Simulation summary

A C dopant on an O site neighboring a Ga dopant on an In site (C_O–Ga_In) in bixbyite diindium trioxide (defect charge +2, C1 point symmetry) was studied in PBEsol at r2SCAN's lattice, where its average distance between the defect C atom and 2 neighboring O atoms equals 1.276 Å.

Within HSE06 at r2SCAN's lattice, a C dopant on an O site neighboring a Ti dopant on a Hf site (C_O–Ti_Hf) in hafnium(IV) oxide (space group Pca2_1, #29) (C1-symmetric defect at the 3-fold O site, q = +2) is found to have an average distance between the defect C atom and 2 neighboring O atoms of 1.449 Å.